According to GGA-PBEsol, Rh₃W (P6₃/mmc, no. 194) has a density of states within about 0.2 eV of the Fermi energy of 0.772 states/eV per atom.
According to GFN1-xTB (tight binding), Cu₂AgBr₃ (I4̄m2, no. 119) (remark: without LO-TO splitting) has a highest optical phonon frequency at Γ of 183 1/cm.
At the RPBE level, GaAgSSe (P3m1, no. 156) (using the InGaSSe cell parameters) shows a density of states within about 0.2 eV of the Fermi energy of 0.401 states/eV per atom.
At the DFT-LDA level, InYSr₂Se₅ (Cmc2₁, no. 36) (using the Ba₂YInSe₅ cell parameters) shows a mh* (harmonic average over directions) of 0.574 m0.
According to MACE-MPA-0 (machine-learned potential), HfMg₂GeO₆ (R3, no. 146) has a cell volume per atom of 11 Å³ per atom.
According to GGA-PBEsol, Li2NaAs (Fm-3m) has a bulk modulus B of 38 GPa.
According to SevenNet-l3i5+D3(BJ) (machine-learned potential), SrBaTe₂O₆ (Pm, no. 6) has a formation energy per atom of -2.0 eV atom⁻¹.
According to GGA-PBEsol, Ge₂N₂O (Imm2, no. 44) (remark: without LO-TO splitting) has a highest optical phonon frequency at Γ of 874 1/cm.